Crystal; Symmetry; Functional; Remark; Energy of mixing from SrMgZn2F8 and SrMgZn2H8 in the Cmmm structure [meV/atom]
SrMgZn2H7F; Amm2, no. 38; optB86b-vdW; doubtful: it includes the strain energy of another functional's geometry; -13.56
SrMgZn2HF7; Amm2, no. 38; mBEEF; doubtful: it includes the strain energy of another functional's geometry; -6.276